We ran rVV10 on Pb3CdSSe3 in Imm2 (uniaxial [100] strain of +1%) (remark: doubtful) and found that its conduction-band effective mass is 0.23 mₑ.